Calculated properties

## AlMe2Cl adsorbed on bare Si(100), with buckled dimers (p(2×2)), associative (non-dissociative) adsorption at 0.85 nm⁻²
r2SCAN+rVV10 results
remark: partly dissociated, with a bond stretched by over 18%; at best metastable, as a reacted form is lower in r2SCAN+rVV10
surface deformation energy: 0.30 eV
adsorbate strain energy (distortion/interaction analysis): 1.30 eV
interaction energy between the distorted adsorbate and distorted surface: -3.58 eV
E_ads,nl (nonlocal dispersion part of the adsorption energy): -0.27 eV

## SiH3(NMe2) adsorbed on amorphous SiO2 with 4.1 F per nm², coverage 0.69 per nm², intact
r2SCAN+rVV10 results
remark: one small patch, and a learned potential made the glass; the surface is metastable, as it has a lower form
surface deformation energy: 0.02 eV
adsorbate strain energy (distortion/interaction analysis): 0.01 eV
interaction energy between the distorted adsorbate and distorted surface: -0.57 eV
E_ads,nl (nonlocal dispersion part of the adsorption energy): -0.37 eV

## disilazane adsorbed on hydroxylated α-Al2O3(0001), with 15.3 bridging OH per nm², associative (non-dissociative) adsorption at 0.73 nm⁻²
r2SCAN+rVV10 results
surface deformation energy: 0.05 eV
adsorbate strain energy (distortion/interaction analysis): 0.02 eV
interaction energy between the distorted adsorbate and distorted surface: -0.85 eV
E_ads,nl (nonlocal dispersion part of the adsorption energy): -0.30 eV

## SiH4 on F/H-terminated GaN(10-10) (one F atop every surface Ga, one H atop every surface N), associative (non-dissociative) adsorption at 1.01 nm⁻²
r2SCAN+rVV10 results
surface deformation energy: 0.00 eV
adsorbate strain energy (distortion/interaction analysis): 0.00 eV
interaction energy between the distorted adsorbate and distorted surface: -0.32 eV
E_ads,nl (nonlocal dispersion part of the adsorption energy): -0.15 eV
change in zero-point energy upon adsorption: 0.04 eV
highest-frequency harmonic mode of the adsorbate: 2268 1/cm

## acetic acid adsorbed on bare β-Ga2O3(010), associative (non-dissociative) adsorption at 0.73 nm⁻²
r2SCAN+rVV10 results
remark: the surface is metastable, as it has a lower form; at best metastable, as a reacted form is lower in r2SCAN+rVV10; a bond of the surface opens
surface deformation energy: 2.13 eV
adsorbate strain energy (distortion/interaction analysis): 2.34 eV
interaction energy between the distorted adsorbate and distorted surface: -6.62 eV
E_ads,nl (nonlocal dispersion part of the adsorption energy): -0.30 eV

## HfCl4 adsorbed on germanium (100)-(2×1) with one SH and one H on every dimer, the SH groups lined up on the same side of the row, associative (non-dissociative) adsorption at 0.78 nm⁻²
r2SCAN+rVV10 results
surface deformation energy: 0.19 eV
adsorbate strain energy (distortion/interaction analysis): 0.53 eV
interaction energy between the distorted adsorbate and distorted surface: -1.64 eV
E_ads,nl (nonlocal dispersion part of the adsorption energy): -0.42 eV
change in zero-point energy upon adsorption: 0.01 eV
highest-frequency harmonic mode of the adsorbate: 370 1/cm

## C2H6 adsorbed on hydroxylated m-ZrO2(-111), 4.5 bridging OH nm⁻², associative (non-dissociative) adsorption at 0.75 nm⁻²
r2SCAN+rVV10 results
surface deformation energy: 0.01 eV
adsorbate strain energy (distortion/interaction analysis): 0.01 eV
interaction energy between the distorted adsorbate and distorted surface: -0.40 eV
E_ads,nl (nonlocal dispersion part of the adsorption energy): -0.23 eV

## EtOH adsorbed on bare monoclinic HfO2(001), coverage 0.95 per nm², intact
r2SCAN+rVV10 results
remark: the surface is metastable, as it has a lower form; at best metastable, as a reacted form is lower in r2SCAN+rVV10
surface deformation energy: 0.29 eV
adsorbate strain energy (distortion/interaction analysis): 0.11 eV
interaction energy between the distorted adsorbate and distorted surface: -2.27 eV
E_ads,nl (nonlocal dispersion part of the adsorption energy): -0.30 eV

## MeSH adsorbed on bare TiN(100), coverage 0.86 per nm², intact
r2SCAN+rVV10 results
surface deformation energy: 0.05 eV
adsorbate strain energy (distortion/interaction analysis): 0.00 eV
interaction energy between the distorted adsorbate and distorted surface: -0.85 eV
E_ads,nl (nonlocal dispersion part of the adsorption energy): -0.27 eV
change in zero-point energy upon adsorption: 0.04 eV
highest-frequency harmonic mode of the adsorbate: 3134 1/cm

## H2 adsorbed on 4H-SiC(0001), with one OH on each top Si atom, coverage 1.02 per nm², intact
r2SCAN+rVV10 results
remark: an idealized termination
surface deformation energy: 0.00 eV
adsorbate strain energy (distortion/interaction analysis): 0.00 eV
interaction energy between the distorted adsorbate and distorted surface: -0.05 eV
E_ads,nl (nonlocal dispersion part of the adsorption energy): -0.03 eV
change in zero-point energy upon adsorption: 0.05 eV
highest-frequency harmonic mode of the adsorbate: 4391 1/cm

## HI adsorption complex on clean Co(0001), associative (non-dissociative) adsorption at 1.19 nm⁻²
r2SCAN+rVV10 results
remark: at best metastable, as a reacted form is lower in r2SCAN+rVV10
surface deformation energy: 0.05 eV
adsorbate strain energy (distortion/interaction analysis): 0.03 eV
interaction energy between the distorted adsorbate and distorted surface: -0.73 eV
E_ads,nl (nonlocal dispersion part of the adsorption energy): -0.29 eV
change in zero-point energy upon adsorption: 0.02 eV
highest-frequency harmonic mode of the adsorbate: 1879 1/cm

## HfCp(NMe2)3 adsorbed on bare cubic TaN(100), distorted, associative (non-dissociative) adsorption at 0.65 nm⁻²
r2SCAN+rVV10 results
remark: the thin slab distorts; the surface is metastable, as it has a lower form; a bond of the surface opens
surface deformation energy: 2.61 eV
adsorbate strain energy (distortion/interaction analysis): 3.85 eV
interaction energy between the distorted adsorbate and distorted surface: -10.19 eV
E_ads,nl (nonlocal dispersion part of the adsorption energy): -1.36 eV

## HfCp2Cl2 adsorbed on β-Si3N4(0001) with 6.0 NH2 and 6.0 NH per nm², associative (non-dissociative) adsorption at 0.67 nm⁻²
r2SCAN+rVV10 results
surface deformation energy: 0.10 eV
adsorbate strain energy (distortion/interaction analysis): 0.03 eV
interaction energy between the distorted adsorbate and distorted surface: -0.90 eV
E_ads,nl (nonlocal dispersion part of the adsorption energy): -0.46 eV

## PF3 adsorption complex on clean Cu(111), associative (non-dissociative) adsorption at 1.14 nm⁻²
r2SCAN+rVV10 results
surface deformation energy: 0.03 eV
adsorbate strain energy (distortion/interaction analysis): 0.01 eV
interaction energy between the distorted adsorbate and distorted surface: -1.08 eV
E_ads,nl (nonlocal dispersion part of the adsorption energy): -0.27 eV
change in zero-point energy upon adsorption: 0.04 eV
highest-frequency harmonic mode of the adsorbate: 865 1/cm

## CO on the chlorinated rutile TiO2(110) surface carrying 2.6 terminal and 2.6 bridging Cl atoms per nm², associative (non-dissociative) adsorption at 0.87 nm⁻²
r2SCAN+rVV10 results
surface deformation energy: 0.07 eV
adsorbate strain energy (distortion/interaction analysis): 0.00 eV
interaction energy between the distorted adsorbate and distorted surface: -0.69 eV
E_ads,nl (nonlocal dispersion part of the adsorption energy): -0.18 eV
change in zero-point energy upon adsorption: 0.06 eV
highest-frequency harmonic mode of the adsorbate: 2227 1/cm

## bare m-WO3(001) with adsorbed Mo(C6H6)2, associative (non-dissociative) adsorption at 0.92 nm⁻²
r2SCAN+rVV10 results
remark: the gap nearly closes, so it's sensitive to the cell and method
surface deformation energy: 0.13 eV
adsorbate strain energy (distortion/interaction analysis): 0.16 eV
interaction energy between the distorted adsorbate and distorted surface: -2.30 eV
E_ads,nl (nonlocal dispersion part of the adsorption energy): -0.56 eV

## ZnEt2 adsorbed on bare bixbyite In2O3(111), coverage 0.56 per nm², intact
r2SCAN+rVV10 results
remark: at best metastable, as a reacted form is lower in r2SCAN+rVV10
surface deformation energy: 0.12 eV
adsorbate strain energy (distortion/interaction analysis): 0.37 eV
interaction energy between the distorted adsorbate and distorted surface: -1.95 eV
E_ads,nl (nonlocal dispersion part of the adsorption energy): -0.55 eV

## HCl adsorbed at the bare (110) facet of InP, associative (non-dissociative) adsorption at 0.68 nm⁻²
r2SCAN+rVV10 results
remark: at best metastable, as a reacted form is lower in r2SCAN+rVV10
surface deformation energy: 0.01 eV
adsorbate strain energy (distortion/interaction analysis): 0.00 eV
interaction energy between the distorted adsorbate and distorted surface: -0.38 eV
E_ads,nl (nonlocal dispersion part of the adsorption energy): -0.12 eV
change in zero-point energy upon adsorption: 0.03 eV
highest-frequency harmonic mode of the adsorbate: 2888 1/cm

## acetic acid on clean Ni(111), associative (non-dissociative) adsorption at 1.20 nm⁻²
r2SCAN+rVV10 results
surface deformation energy: 0.09 eV
adsorbate strain energy (distortion/interaction analysis): 0.11 eV
interaction energy between the distorted adsorbate and distorted surface: -1.11 eV
E_ads,nl (nonlocal dispersion part of the adsorption energy): -0.27 eV

## acetylacetone (enol) adsorbed on a free monolayer of WS2, associative (non-dissociative) adsorption at 0.72 nm⁻²
r2SCAN+rVV10 results
surface deformation energy: 0.00 eV
adsorbate strain energy (distortion/interaction analysis): 0.01 eV
interaction energy between the distorted adsorbate and distorted surface: -0.54 eV
E_ads,nl (nonlocal dispersion part of the adsorption energy): -0.38 eV